DFT results

Crystal	Symmetry	System	Method	Remark	Result
TaGa2	Cmcm	(021) surface	DFT-r2SCAN	-	surface energy 1.82 J/m²
ordered GeTe0.5Se0.5	No. 186	-	the study of doping limits (r²SCAN+rVV10, against HSE06's band edges)	-	p-type doping limit above the valence-band top -0.88 eV
Sr7Cu16HgO24	Pmm2	-	r²SCAN+U	-	shear modulus 42 GPa; Young's modulus 110 GPa
URb2Br6	No. 14	-	HSEsol	-	calculated least direct gap 3.03 eV; density 4.32 g/cm³; energy above competing phases 6 meV/atom
CsAlW2O8 (cesium aluminum tungstate)	No. 166	-	DFT-r2SCAN	-	calculated least direct gap 5.12 eV
Zn7GeRuMo15O56	P1	-	DFT-r2SCAN	-	density 3.47 g/cm³; cohesive energy 5.20 eV/atom
BeZnSe2 (1 2 0)	No. 26	-	DFT-r2SCAN	-	surface energy 0.39 J/m²
VS2	I-4m2	-	DFT-r2SCAN	-	largest atomic moment 1.04 μB; magnetisation 0.21 T; size of the spin polarisation at Fermi level 100 %; lead of parallel spins over the best other order 25 meV per magnetic atom
NiS2O7	P21/c	-	r²SCAN+U	-	largest atomic moment 1.75 μB; magnetisation 0.00 T; lead of parallel spins over the best other order -4 meV per magnetic atom
Al6Zn3SiP4Se8	No. 3	-	DFT-r2SCAN	-	magnetic moment 0.00 μB per atom
In2Ge2O7 (indium digermanate)	No. 12	spin-unpolarized	DFT-r2SCAN	-	volume 13.0 Å³ per atom
ThY2GeON4	No. 140	-	DFT-r2SCAN	-	calculated band gap 2.79 eV
BaAg7FeV7F48	C2/m	-	r²SCANh	the magnetic order is undecided	largest atomic moment 3.37 μB; magnetisation 0.05 T
Co2MnMo	No. 225	-	DFT-r2SCAN	-	volume 12.7 Å³ per atom
AgBO2 (silver metaborate)	No. 9	-	DFT-HSE06	-	calculated least direct gap 2.92 eV; calculated band gap with spin-orbit coupling 2.78 eV; density 3.97 g/cm³; energy above competing phases 37 meV/atom
Nb17V16Ge15	Cm	-	DFT-r2SCAN	-	magnetic moment 0.00 μB per atom